Computed values

tetragonal InPS4 (I-4), neutral In monovacancy, cell size N_atoms = 30
functional: DFT-r2SCAN
net magnetic moment of the simulation cell (spin only): 1 μB
highest spin moment of any atom: 0.255 μB

Mo2Te3S (Cm), sheet, 3 layers
functional: r²SCAN+rVV10
energy of cleavage: 0.38 J/m²

orthorhombic Si3GeSn2 (1 0 0) (Imm2), slab thickness 8.2 Å, H-passivated
functional: PET-MAD-S 1.6 (machine-learned potential)
surface energy γ relative to the bulk crystal and gas-phase H2: 0.338 J/m²

matlockite-type BaFCl (1 0 0), 8.7 Å thin film
functional: PET-MAD-S 1.6 (machine-learned potential)
γ_surf: 0.49 J/m²

trigonal In2AsSb (11-20) (P3m1), 6.7 Å thin film
functional: DFT-r2SCAN
γ_surf: 0.44 J/m²

HfSeTe, isolated sheet
functional: rSCAN
CBM depth below vacuum: 4.81 eV

Na2ClBr (R-3m), (11-20) surface, 8.0 Å film
functional: DFT-r2SCAN
CBM depth below vacuum: 1.68 eV

BaSn3 (P63/mmc)
functional: DFT (LDA)
N(E) within ~0.4 eV of E_F: 0.458 states/eV per atom

tetragonal HfNi4As2 (P42/mnm)
functional: DFT-PBEsol
N(E) within ~0.4 eV of E_F: 0.693 states/eV per atom

HgMg4Te5 (I-4), (100) surface, 10.2 Å film
functional: DFT-PBEsol
γ_surf: 0.47 J/m²

Si5C3 (Cm)
functional: DFT-PBEsol
cell parameter a: 10.65 angstrom
unit cell dimension b: 3.187 angstrom
unit cell dimension c: 5.979 angstrom
density: 2.919 g/cm³
average distance from each atom to its closest neighbor: 1.848 angstrom
interaxial angle β in the conventional cell: 98.54 degrees

trigonal GaB5P3As3 (P3m1), Pb replacing B (site 3 of 5), 1 in every 15 substituted
functional: DFT (LDA)
remark: doubtful: it includes the strain energy of another functional's geometry
energy of substitution: 3.21 eV

monoclinic InBiSb2Se2Te4 (Pm)
functional: PBEsol+D3
remark: doubtful: the gap is so narrow that the bands may be crossed or inverted
theoretical E_gap: 0.09 eV

Ca2PbO4 (Pbam), (010) surface, 4.9 Å film
functional: DFT-r2SCAN
γ_surf: 1.28 J/m²

ThCr2Si2-type BaCo2As2 (I4/mmm)
functional: DFT-PBE
total magnetic moment per atom: 0.20 μB/atom

trigonal Hf2Se3Te (P3m1), As replacing Se (site 3 of 3), 1 in every 12 substituted
functional: DFT (LDA)
N(E) within ~0.4 eV of E_F: 0.221 states/eV per atom

hexagonal SrPtAs (P63/mmc)
functional: DFT-PBE
cell volume per atom: 24.2 Å3/atom

rhombohedral SiGe5N8 (R-3m)
functional: DFT-PBE
bulk modulus B_0: 224 GPa

hexagonal Pt2CdSn (P-6m2)
functional: PET-OMAD-S (machine-learned potential)
remark: without LO-TO splitting
highest-frequency Γ mode without LO–TO splitting: 167 1/cm

ScGa3Al4N8 (R-3m)
functional: PET-OMat-S (machine-learned potential)
cell volume per atom: 9.3 Å3/atom

monoclinic HfZrN2 (0 1 0) (C2/m), 7.9 Å thin film
functional: DFT-r2SCAN
E_vac − E_F: 4.02 eV

monoclinic HfTiSi2 (P21/m), Zr replacing Hf, doped with 25% zirconium, biaxially strained by +3% in the ordered crystal's own (100) plane
functional: DFT-PBEsol
N(E) within ~0.4 eV of E_F: 0.411 states/eV per atom

orthorhombic CaYPS (Pmmm), neutral S monovacancy, 32-atom supercell, -1.6% in-plane biaxial strain, (100)-oriented in the ordered crystal's frame
functional: DFT-PBEsol
remark: doubtful
N(E) within ~0.4 eV of E_F: 0.187 states/eV per atom

orthorhombic PbSi2C3 (1 0 0) (Imm2), 8.2 Å thin film
functional: PW91
E_vac − E_F: 4.81 eV

MoPt2-type VPt2 (0 0 1), 16.9 Å thin film
functional: r²SCAN+rVV10
E_vac − E_F: 5.34 eV

tetragonal Ga4AlP2As3 (1 0 0) (I-4m2), 7.9 Å thin film
functional: DFT-PBEsol
E_vac − E_VBM: 5.18 eV

Li2HfF6 (P-31m)
functional: DFT-PBE
theoretical E_gap: 7.67 eV

tetragonal BaSrHfZrO6 (I-4)
functional: DFT-PBE
cell parameter a: 5.870 angstrom
unit cell dimension c: 8.411 angstrom

MnO (R-3m), F substituting for O, 1 in 14
functional: DFT-PBE
cell parameter a: 3.191 angstrom
unit cell dimension c: 7.471 angstrom
average distance from the dopant site to its 6 nearest neighbors: 2.379 angstrom
relative change in volume per atom: 0.898 %

orthorhombic Ta2Se5 (Pmmn), isolated sheet, 1-layer
functional: r²SCAN+rVV10
conduction-band effective mass: 0.38 m_e

GaN, (10-10) slab, t ≈ 14 Å, outermost Ga atoms replaced with B
functional: DFT-PBEsol
E_vac − E_VBM: 5.92 eV

tetragonal Co3NiSi8 (I4/mmm), Cu replacing Ni, 1 in every 4 substituted
functional: AM05
remark: doubtful: it includes the strain energy of another functional's geometry
energy of substitution: 1.57 eV